First-principles data

r²SCAN run on Mo at the coherent interface of Ir(111) with Ru(0001), one solute atom per 0.77 nm², matched at 1:1 surface cells, rotated by 0°, Ru strained by 0.5% and 0.5% (remark: not checked against measurements; an idealized interface, with no sites tried inside the Ru; the conductor would break within itself first) finished: surface segregation energy of the solute at the Ru fracture surface relative to a substitutional site in bulk Ir (negative = favorable) = 2.31 eV